formula; space group; theory; result
Hf2ZrCo2Si3; Cmcm; r2SCAN meta-GGA; "shortest Co–Si distance 2.25 angstrom; shortest Zr–Si distance 2.67 angstrom; shortest Hf–Si distance 2.72 angstrom"
C13H14CuN2O6; P-1; r2SCAN+rVV10; "shortest H–O distance 0.99 angstrom; shortest H–C distance 1.08 angstrom; shortest C–O distance 1.24 angstrom; nearest-neighbour N–N distance 1.27 angstrom; shortest N–C distance 1.36 angstrom; nearest-neighbour C–C distance 1.38 angstrom"
RbAuPSe2S; C2/m; r2SCAN+rVV10; "shortest P–S distance 1.98 angstrom; shortest P–Se distance 2.24 angstrom; shortest Au–Se distance 2.42 angstrom; shortest Rb–S distance 3.38 angstrom"
SnInErCl6; P312; r2SCAN+rVV10; "shortest Er–Cl distance 2.61 angstrom; shortest Sn–Cl distance 2.83 angstrom; shortest In–Cl distance 3.14 angstrom"
Ca2SrP; R-3m; r2SCAN+rVV10; "shortest Ca–P distance 2.83 angstrom; nearest-neighbour Sr–Sr distance 4.23 angstrom"
NbCoBaO5; C2/c; r2SCAN+U; "shortest Co–O distance 1.87 angstrom; shortest Nb–O distance 1.96 angstrom; shortest Ba–O distance 2.64 angstrom"
Ir3Si7; Im-3m; r2SCAN meta-GGA; "nearest-neighbour Si–Si distance 2.37 angstrom; shortest Ir–Si distance 2.46 angstrom"
InAuSr4; Pnma; r2SCAN meta-GGA; "shortest Sr–Au distance 3.23 angstrom; shortest Sr–In distance 3.53 angstrom"